compound	symmetry	method	result
Y12Co6Ga	Im-3, cubic	DFT-r2SCAN	electric field gradient V_zz at Y -4.14 ×10²¹ V/m²; EFG asymmetry (Y) 0.79; electric field gradient V_zz at Co 4.97 ×10²¹ V/m²; EFG asymmetry (Co) 0.99; magnitude of C_Q(Co) 50.5 MHz; highest NQR transition frequency for Co 9.69 MHz
C6H4CdN2O4S3	P2_12_12_1, orthorhombic	r²SCAN+rVV10	NN C–H separation 1.09 angstrom; NN C–O separation 1.25 angstrom; NN C–N separation 1.31 angstrom; NN C–S separation 1.73 angstrom; NN Cd–O separation 2.28 angstrom
LiMn(SO4)(OH)	P2_1/c, monoclinic	r²SCAN+U shifted to the HSE06 gap	threshold energy for direct absorption of 1 per micrometer 5.84 eV; computed E_onset − E_g 0.54 eV; threshold energy for direct absorption of 10 per micrometer 8.11 eV; linear absorption coefficient (direct transitions, 589 nm) 0.00 per μm; limiting efficiency of a 0.5-micrometre-thick solar cell based on the direct absorption spectrum 0.0 %
Zr6Rh5Cu	Immm, orthorhombic	DFT-r2SCAN	enthalpy of formation -0.69 eV atom⁻¹
Ni3IrZn4	Pmmm	DFT-r2SCAN	mean net atomic charge of Ni from Bader analysis -0.17 e; mean net atomic charge of Ir from Bader analysis -0.85 e; mean net atomic charge of Zn from Bader analysis 0.34 e
PaHTeS	R3m, rhombohedral	r²SCAN with spin–orbit coupling	valence-band spin splitting 220 meV; energy separation of the spin-split conduction bands 110 meV
Hf4Zr4In3	Immm	DFT-r2SCAN	Drude plasma frequency 2.79 eV; rms electron group velocity at E_F 3.37 ×10⁵ m/s; resistivity–mean free path product (ρλ) 24.2 ×10⁻¹⁶ Ω m²; smallest principal plasma frequency 1.30 eV; largest intraband plasma frequency 4.13 eV; resistivity × MFP along the best axis 13.0 ×10⁻¹⁶ Ω m²
MgAg7Ga2Sn2	Cmmm, orthorhombic	DFT-r2SCAN	magnitude of C_Q(Ga) 1.76 MHz; highest NQR transition frequency for Ga 0.883 MHz; electric field gradient V_zz at Sn -3.65 ×10²¹ V/m²; EFG asymmetry (Sn) 0.28
WCo2Rh	Amm2, orthorhombic	DFT-r2SCAN	volume 12.6 Å³ per atom
FeRhAl2	P4/mmm	DFT-r2SCAN	net magnetic moment μ 0.00 μB/atom
FrPtTl	C2/m, monoclinic	DFT-r2SCAN	enthalpy of formation -0.18 eV atom⁻¹
Mn4OF6	P63mc	r²SCAN+U	mean net atomic charge of Mn from Bader analysis 1.61 e; mean net atomic charge of O from Bader analysis -1.36 e; mean net atomic charge of F from Bader analysis -0.85 e